[GGA-PBEsol] Ba₂PbTe₃ in P3̄m1, no. 164, +2% biaxial strain in the (0001) plane: mean electron effective mass = 0.25 electron masses
[PET-OMat-S (machine-learned potential)] FeAg₉Zn₂ in P4/mmm, no. 123: lowest optical phonon at the zone centre (negative if imaginary) = 51.44 cm⁻¹
[GGA-PBEsol] U₂PtC₂ in I4/mmm, no. 139: formation energy = -0.28 eV per atom
[r2SCAN+D3(BJ)] C₁₄H₁₄Cl₂N₂O₄Pt in C2/c, no. 15, at 4.5 GPa (remark: doubtful): hole mass (harmonic mean over directions) = 3.189 m_e
[mTASK] tetragonal bismuth oxybromide, -4.5% biaxial strain in the (001) plane (remark: doubtful): hole mass (harmonic mean over directions) = 1.355 m_e
[GGA-PBEsol] CaAg₂SnSe₄ in I4̄2m, no. 121 (remark: doubtful): hole mass (harmonic mean over directions) = 0.283 m_e
[PET-OMat-S (machine-learned potential)] Zr₂NbSb in P4/mmm, no. 123: volume = 21.3 Å³ per atom
[PBEsol+SOC] CrGaBr2F in P4/mmm, spins alternating (001) planes: density of states within about 0.4 eV of the Fermi level = 0.152 states/eV per atom, largest spin moment on one atom = 3.571 μB, largest orbital moment on one atom, in size = 0.003 μB, energy relative to the ferromagnetic start = -37.13 meV per Cr atom
[HSE] CoCu in P3̄m1, no. 164: volume = 12.4 Å³ per atom
[OFR2] W₃GaC₂ in P6₃/mmc, no. 194, at 8 GPa: density of states within about 0.4 eV of the Fermi level = 0.600 states/eV per atom
[DFT-LDA] Rh2Al3 in P-3m1 (remark: doubtful: it includes the strain energy of another functional's geometry): energy relative to the I4/mmm structure = 46.91 meV/atom
[GGA-PBEsol] CsCuC₂ in P4₂/mmc, no. 131: bulk modulus = 29 GPa